Computed values

Compound & Symmetry & Case & Theory & Surface energy per unit area [J/m^2] \\
\hline
AlGaNAs (11-20) surface & P3m1, no. 156 & 5.4 Å film & PBE & 0.36 \\